Simulation summary

silver nickelate (No. 12), (1 0 0) face, 15.6 Å thick film / PBEsol / density of electronic states g(E) within roughly 0.2 eV on either side of the Fermi level: 0.410 states/eV per atom / degree of spin polarisation around E$_F$: 18.56 % / largest on-site spin moment: 0.577 Bohr magnetons
Na$_2$TiTeO$_6$ (No. 148), neutral Ti-on-Te antisite ($\mathrm{Ti_{Te}}$), simulation box of 40 atoms / r2SCAN+rVV10 / largest on-site spin moment: 0.204 Bohr magnetons